Calculated properties

Cu5NiSn2 (No. 38)
functional: MS2
density of states N(E) averaged over approximately EF ± 0.2 eV: 0.393 states/eV per atom

NdPd2Si2 (No. 139)
functional: PBEsol
density of states N(E) averaged over approximately EF ± 0.2 eV: 1.419 states/eV per atom
spin polarisation near the Fermi level: 53.77 %
largest atomic spin magnetic moment: 2.986 μ_B

In2NAs (No. 156), (0001) biaxial strain, ε∥ = +1%, ε⊥ = 0
functional: PBE+D3
density of states N(E) averaged over approximately EF ± 0.2 eV: 0.204 states/eV per atom
energy difference ΔE with respect to the unstrained lattice: 2.093 meV per atom
mean in-plane stress σ∥ (positive = tensile): 1.441 GPa

Ni2GeSi (No. 11)
functional: r²SCAN+rVV10
density of states N(E) averaged over approximately EF ± 0.2 eV: 0.284 states/eV per atom

MgBi (No. 187)
functional: RPBE
density of states N(E) averaged over approximately EF ± 0.2 eV: 0.520 states/eV per atom
avg. Fermi velocity vF: 10.20 10⁵ m/s

Fe3Co2Ni (No. 123), +1% (100) biaxial strain
functional: PBE
density of states N(E) averaged over approximately EF ± 0.2 eV: 1.050 states/eV per atom
spin polarisation near the Fermi level: -71.26 %
largest atomic spin magnetic moment: 2.797 μ_B
energy difference ΔE with respect to the unstrained lattice: 0.586 meV per atom
mean in-plane stress σ∥ (positive = tensile): 1.053 GPa

MnSiS3, nanosheet, lattice fixed to that of ZnSiS3
functional: PBE
density of states N(E) averaged over approximately EF ± 0.2 eV: 0.414 states/eV per atom
spin polarisation near the Fermi level: -64.46 %
largest atomic spin magnetic moment: 2.771 μ_B

rutile vanadium dioxide
functional: PBE
density of states N(E) averaged over approximately EF ± 0.2 eV: 0.511 states/eV per atom
spin polarisation near the Fermi level: 96.62 %
largest atomic spin magnetic moment: 1.051 μ_B